Calculated properties

hydroxylated (101) face of α-cristobalite SiO2 with 4.9 OH nm⁻² present as single silanols, band of the Mo-O stretch of OH bonded to Mo (mixed with the motion of the slab's own bonds; one mode per cell) at the reacting site after the step O-MoCl3(OH)* + H2O → O-MoCl2(OH)2* + HCl (earlier: MoCl5 binds at O-H and loses Cl as HCl, then H2O replaces the grafted group's Cl with OH, releasing HCl), 1.6 nm² cell / r²SCAN+rVV10 (remark: not checked against measurements; the product may have lower forms; less sure, as it couples to atoms that were held) / infrared band strength per cell for out-of-plane polarisation: 3.5 km/mol